DFT results

When the aqueous equilibrium [Ce(SO4)(H2O)7]⁺ + SO4²⁻ ⇌ [Ce(SO4)2(H2O)6]⁻ + H2O (ligand, in any protonation state: sulfate) is calculated with ωB97M-V/SMD//B3LYP-D4 with 12 explicit outer waters (remark: this method missed its lab check; the method's mean absolute error on like measurements is 1.8 log units), the log₁₀ K_bind (25 °C) is 4.3 and the ΔG° of reaction at 25 °C is -24.8 kJ/mol.